First-principles data

We ran HISS+SOC on PtIn2GeO6 [R3, rhombohedral] (under uniaxial strain of +3.6% in the [0001] direction) and found that its theoretical lowest direct band-gap energy E_dir is 1.160 eV and its uniaxial stress (tension positive) is 11.00 GPa.

We ran hybrid DFT (HSE06) on CdZnTiSe4 [I-4] and found that its cell volume per atom is 26.9 Å³ per atom.

When the sodium tantalum fluoride Na3TaF8 [C2/c, monoclinic] is calculated with G0W0+BSE, the Eb (lowest direct exciton) is 3.421 eV, the energy of the first bright exciton is 6.970 eV and the BSE refractive index at 589 nm is 1.470.

We ran r²SCAN-L on Sr3NiSb2O9 [P-3m1] (remark: doubtful: it includes the strain energy of another functional's geometry) and found that its ΔEf is -2.18 eV/atom.

We ran GLLB-SC on In2GaBNP3 [P1] (+2% biaxial strain in the (010) plane, other dimensions held) and found that its theoretical lowest direct band-gap energy E_dir is 0.529 eV.

We ran hybrid DFT (HSE06) on the bismuth scandium oxide BiSc3O6 [R-3, rhombohedral] (lattice fixed to that of YSc3O6) and found that its onset of the high-absorption region (α ≥ 10/μm) is 5.033 eV, its spectral reflectance at 589 nm is 12.42 %, its refractive index at 589 nm is 2.088, its k (589 nm) is 0.000, its refractive index at 193 nm is 2.565 and its k (193 nm) is 0.542.

We ran OFR2 on the strontium platinum silver antimonide Sr2Pt4AgSb3 [P-4m2, tetragonal] (under uniaxial strain of -4.5% in the [001] direction) and found that its near-Fermi-level density of states (DOS, window half-width ≈ 0.2 eV) is 0.381 states/eV per atom and its uniaxial stress (tension positive) is -3.027 GPa.

We ran SevenNet-l3i5 (machine-learned potential) on intermetallic ZrPd2Cu [I4/mmm, tetragonal] (remark: without LO-TO splitting) and found that its ω_max(Γ) is 185 cm-1.